Calculated properties

| Formula | Space group | Case | Functional | Remark | Hole mass (harmonic mean over directions) [m_e] |
|---|---|---|---|---|---|
| Ta2SrO6 | P4/mmm, No. 123 | under biaxial strain of +2% in the (001) plane | TPSS | doubtful | 1.514 |
| AlAgS2 | R-3m, No. 166 | - | GGA-PBEsol | - | 0.636 |